Simulation summary

With PBEsol, we obtain for a substitutional Ti impurity at the Nb site in Nb$_2$V$_3$Al (P6$_3$/mmc, No. 194) (on 1 of 12 sublattice sites) an average DOS within approximately ±0.4 eV of the Fermi level of 1.083 states/eV per atom.
With PBEsol, we obtain for a (110)-oriented surface of TiNb$_2$C$_2$ (C2/c, No. 15) (17.8 Å thick layer) a work function Φ of 3.65 eV.
With r2SCAN, we obtain for a neutral V vacancy (next to 2 S and 4 Se) in MoVS3Se (Pmm2) (24-atom cell) an average DOS within approximately ±0.4 eV of the Fermi level of 0.528 states/eV per atom.
With r2SCAN, we obtain for nickel metasilicate (C2/c, No. 15) a net spin moment of 0.40 μ_B/atom.
With HSE03, we obtain for a neutral Ge-on-Si antisite (next to 2 Ge and 2 Si) in Si2GeSn (I212121) (32-atom cell) a calculated widest band gap in the vicinity of the Fermi level of 0.626 eV and a calculated E$_{gap}$ (HOMO-LUMO) of 0.626 eV.
With r2SCAN, we obtain for KRbU$_2$O$_6$ (Fm$\bar{3}$m, No. 225) a cell volume per atom of 16.1 A^3/atom.
Calculations on the neutral Al vacancy in LaZnAl (Pnma, No. 62) (supercell of 24 atoms) with r2SCAN yield an average DOS within approximately ±0.4 eV of the Fermi level of 0.571 states/eV per atom.
With HSE06, we obtain for a neutral N-on-C antisite in Hf$_2$Nb$_2$CN$_3$ (P2/m, No. 10) (32-atom host supercell, chemical potentials taken from the elemental phases) (remark: doubtful: it includes the strain energy of another functional's geometry) a defect formation enthalpy ΔH$_f$ of -1.59 eV.
With rev-vdW-DF2, we obtain for a neutral S-on-Pb antisite (site 1 of 2) in Pb$_3$SnS$_4$ (Amm2, No. 38) (24-atom host supercell, chemical potentials taken from the elemental phases) a defect formation enthalpy ΔH$_f$ of 2.49 eV.
With SCAN, we obtain for the neutral Ir vacancy (10-fold site) in TiIrGe (P$\bar{6}$2c, No. 190) (supercell of 36 atoms) an average DOS within approximately ±0.4 eV of the Fermi level of 0.393 states/eV per atom.
With PBEsol, we obtain for a (110)-oriented surface of Li$_2$MgIn (Fm$\bar{3}$m, No. 225) (14.1 Å thick layer) an average DOS within approximately ±0.2 eV of the Fermi level of 0.403 states/eV per atom.
With r2SCAN, we obtain for LaNi$_2$GeSb (P4/nmm, No. 129) a cell volume per atom of 18.6 A^3/atom.
Calculations on the (100) surface of YNiAl2 (Cmmm) (6.2 Å film) with HSE06 yield a work function Φ of 4.09 eV.
Calculations on the neutral Zn vacancy in Pd$_9$AgZn$_2$ (P4/mmm, No. 123) (supercell of 48 atoms) with PBEsol yield an average DOS within approximately ±0.4 eV of the Fermi level of 0.890 states/eV per atom.
Calculations on a substitutional Cd impurity at the Ga site in GaAlSb$_2$ (Pca2$_1$, No. 29) (on 1 of 8 sublattice sites) with r2SCAN yield an a-axis lattice constant of 7.553 Å, a length of lattice vector b of 7.556 Å, a unit cell dimension c of 7.547 Å, a doped-site bond distance d$_{avg}$, averaged over the 4 nearest neighbours of 2.819 Å and a volume change per atom of 0.591 %.
With HSE06, we obtain for a neutral Se-on-S antisite (site 4 of 5) in Mg$_2$Pb$_5$S$_5$Se$_2$ (Cm, No. 8) (42-atom host supercell, chemical potentials taken from the elemental phases) a defect formation enthalpy ΔH$_f$ of 0.04 eV.
With PBEsol, we obtain for Hf$_4$CoAg (P4/mmm, No. 123) an average DOS within approximately ±0.2 eV of the Fermi level of 0.608 states/eV per atom, a spin polarization around the Fermi energy of -11.58 % and a largest on-site spin moment of 0.528 μB.
With HSE06, we obtain for a (101)-oriented surface of Ta$_4$NbW (P4/mmm, No. 123) (9.3 Å thick layer) (remark: doubtful: it includes the strain energy of another functional's geometry) a specific surface energy of 2.98 J m-2.
Calculations on a (110)-oriented surface of Hf$_3$Mn$_2$Ag (P4/mmm, No. 123) (8.8 Å thick layer) with v2-sregTM yield a net spin moment of 0.32 μ_B/atom.
Calculations on a (100) film of LaZn2GaAl (about 10 Å thick ({100} on the underlying tetragonal axes), with Sn for the outermost Al) with PBEsol yield a nearest-neighbor distance averaged over all atoms of 2.655 Å, a thickness excluding van der Waals radii of 8.976 Å and a shortest interatomic distance between a substituted site and the remainder of the film of 2.693 Å.
Calculations on a (100)-oriented surface of NiAsO$_4$ (I4$_1$md, No. 109) (9.3 Å thick layer) with HISS (remark: doubtful: it includes the strain energy of another functional's geometry) yield a specific surface energy of 0.71 J m-2.
Calculations on NbV$_2$S$_6$ (Cm, No. 8) with HSE06+D3(BJ) yield a net spin moment of 0.33 μ_B/atom.
Calculations on Ti$_4$Al$_3$ (P6$_3$/m, No. 176) with PET-MAD-S 1.6 (machine-learned potential) yield an incompressibility of 98 GPa.
With r2SCAN+D3(BJ), we obtain for a sheet of ZrWMoS6 (Cm) (1 layer) a CBM depth below vacuum of 5.92 eV.
Calculations on a substitutional Ge impurity at the Al site (12-fold site) in Sr$_3$Al$_{11}$ (C2/m, No. 12) (on 1 of 22 sublattice sites) with r2SCAN (remark: doubtful: the cells may differ in a second way, such as a distortion that only some of them made, so their differences needn't come from the stated change) yield an average DOS within approximately ±0.4 eV of the Fermi level of 0.285 states/eV per atom.
Calculations on the (100) surface of Ag2GeSSe2 (Cmc21) (12.1 Å film) with r2SCAN+D3(BJ)-ATM yield a CBM depth below vacuum of 4.48 eV.
Calculations on a substitutional P impurity at the Se site (site 1 of 3) in CdHgSeTe (P3m1, No. 156) (on 1 of 9 sublattice sites) with WC (remark: doubtful: it includes the strain energy of another functional's geometry) yield an energy of substitution of 1.31 eV.
Calculations on Al$_5$P$_4$Sb (I$\bar{4}$, No. 82) with HISS+SOC yield a calculated lowest direct band-gap energy E$_{dir}$ of 2.623 eV and a m$_h$* (harmonic average over directions) of 0.408 m_0.
Calculations on CrMoPt$_6$ (P$\bar{6}$m2, No. 187) with PBEsol+DMFT yield a calculated bandgap of 0.00 eV.
With BEEF-vdW, we obtain for a (100)-oriented surface of BaMgAu$_2$Ga (I$\bar{4}$m2, No. 119) (4.4 Å thick layer) a work function Φ of 2.92 eV.
Calculations on a (010)-oriented surface of HfTi$_2$VO$_8$ (Immm, No. 71) (9.8 Å thick layer) with HSE06 (remark: doubtful: the run may have ended in a false, metastable or unconverged electronic or spin state) yield a work function Φ of 5.71 eV.
Calculations on a (001)-oriented surface of CaPdAs$_2$ (Cmcm, No. 63) (6.9 Å thick layer) with optB88-vdW (remark: doubtful: it includes the strain energy of another functional's geometry) yield a specific surface energy of 0.65 J m-2.